Simulation summary

compound; method; remark; std. dev. over samples of the defect's diffusion activation energy, q = +2, 100–400 °C [eV]
oxygen vacancy in amorphous In–Zn–O (In:Zn = 5:1); HSE06 (relaxed in HSE06) + transition-state theory with r2SCAN prefactors; "a learned potential made the glass; not checked against measurements"; 0.20